* (101)-oriented alpha-cristobalite SiO₂ with 4.9 Q3 Si-OH surface sites per nm², band of the Si-O stretch of OH bonded to Si (mixed with the bend of OH bonded to Si; motion of the slab's own bonds; 5 modes per cell) at the reacting site before the step O-H* + Ru(EtCp)(dmpd) → O-Ru(EtCp)* + Hdmpd (dmpd = 2,4-dimethylpentadienyl), cell area 1.6 nm²: PBEsol mean bond distance of the stretching bonds 1.641 Å